DFT (LDA) run on SnPbGe2 [P-4m2], -0.75% uniaxial strain along [100] finished: V/N = 28 Å³/atom
GFN1-xTB (tight binding) run on diamond-cubic germanium [Fd-3m, no. 227] finished: polycrystalline shear modulus in the Voigt-Reuss-Hill approximation = 32.73 GPa, Hill-averaged Young's modulus = 84.84 GPa, C11 = 103.8 GPa, C12 = 52.21 GPa, C44 = 38.37 GPa, νH = 0.296 [expt.: shear modulus = 52 GPa (diamond cubic, 300 K, square root of c44(c11-c12)/2 from single-crystal constants), Young's modulus = 136 GPa (diamond, isotropic polycrystal average), C11 = 129 GPa (cubic, single crystal, 298 K), C12 = 48 GPa (cubic, single crystal, 298 K), C44 = 66.8 GPa (single crystal, 293 K, high purity), Poisson's ratio = 0.27 (298 K)]
PBE+D3(BJ) run on LiC [Immm], +1.5% uniaxial strain along [001] finished: computed Eg (direct) = 3.358 eV
DFT-PBE run on KLaMgMoO6 [F-43m, no. 216] finished: formation enthalpy = -2.5 eV/atom
MACE-MPA-0 (machine-learned potential) run on Nb3Mo3CN5 [P3m1] (remark: doubtful: it relaxed to a cell whose proportions differ from the given one's by over 8%) finished: lowest zone-center optical phonon frequency (negative if imaginary) = -128.4 cm^-1
MACE-MPA-0 (machine-learned potential) run on NbO6SiZr [P3m1, no. 156] finished: lowest zone-center optical phonon frequency (negative if imaginary) = -314.4 cm^-1
PBE+U run on Ag14Fe2O9 (silver iron oxide) [P-3, no. 147] finished: V/N = 15 Å³/atom
DFT-r2SCAN run on intermetallic RuPtCu2Al8 [C2, no. 5] finished: density of electronic states g(E) within roughly 0.4 eV on either side of the Fermi level = 0.418 states/eV per atom
PET-OMat-S (machine-learned potential) run on RuPtPd2Si4 (ruthenium platinum palladium silicide) [Pm, no. 6] finished: polycrystalline shear modulus in the Voigt-Reuss-Hill approximation = 59.43 GPa, Hill-averaged Young's modulus = 158.5 GPa, νH = 0.334, longitudinal acoustic velocity (polycrystalline average) = 5.228 km s⁻¹, transverse acoustic velocity vT in polycrystalline form = 2.611 km s⁻¹, Debye temperature from elastic wave velocities = 355.2 K
DFT-r2SCAN run on reidite (zirconium silicate), +2% (100) biaxial strain (remark: doubtful) finished: me* = 3.78 m₀
DFT (LDA) run on Cu2NF [P-4m2] finished: formation enthalpy = -0.3 eV/atom
DFT-PBEsol run on AlBN2 [P3m1, no. 156], -1.2% strain applied along the [0001] axis finished: V/N = 8 Å³/atom
DFT-PBEsol run on cubic perovskite cesium cadmium fluoride, +2% strain applied along the [110] axis (remark: without LO-TO splitting) finished: top zone-centre optical mode = 388 cm^-1
PBE+D3(BJ) run on Ag2CoGeO4 [P-3m1], +2% biaxial strain in the (10-10) plane finished: V/N = 13 Å³/atom
DFT-PBEsol run on ordered TiSi0.5Ge0.5 [C2/m, no. 12], +1% (001) biaxial strain finished: cell length a = 5.723 Å, cell length b = 7.612 Å, lattice parameter c = 2.816 Å, D_calc = 5.414 g/cm^3, avg. NN distance rNN = 2.626 Å, shortest bond length from Ge to its first coordination sphere = 2.626 Å
DFT-r2SCAN run on GeO7SiY2 [Cm, no. 8] finished: me* = 0.49 m₀
DFT-PBE run on Sn2SiC [Cm] finished: computed band gap = 0.0 eV
LAK run on FeMnO6Sb2 [Cm, no. 8] finished: density of electronic states g(E) within roughly 0.2 eV on either side of the Fermi level = 0.244 states/eV per atom, spin polarisation of the electronic states near the Fermi level = -47.02 %, largest on-site spin moment = 4.064 μB
PBE+D3(BJ) run on SSeSn [P3m1, no. 156], +1.6% (0001) biaxial strain finished: E(ε) − E(0) = 4.687 meV atom⁻¹, mean in-plane stress (negative in compression) = 1.997 GPa
DFT-r2SCAN run on As2In3Sb [Cm, no. 8] (remark: doubtful: it includes the strain energy of another functional's geometry) finished: formation enthalpy = -0.3 eV/atom
HSE06@PBE run on InAlO3 (indium aluminum oxide) [R3c, no. 161], +1% biaxial strain in (11-20), no Poisson relaxation finished: computed band gap = 3.9 eV
DFT-PBEsol run on Pb2SnTiO6 (lead tin titanium oxide) [P4/mmm, no. 123] finished: avg. NN distance rNN = 2.131 Å, cell length a = 4.010 Å, lattice parameter c = 7.967 Å, average nearest-neighbor distance at the 6-coordinate Sn site = 2.026 Å
vdW-DF-C09 run on PbSn4Se5 (lead tin selenide) [I4/mmm, no. 139], +2.25% strain applied along the [100] axis finished: E(ε) − E(0) = 2.165 meV atom⁻¹, uniaxial stress (tension positive) = 1.073 GPa
WC run on tetragonal tungsten disilicide, -1% (100) biaxial strain finished: density of electronic states g(E) within roughly 0.2 eV on either side of the Fermi level = 0.083 states/eV per atom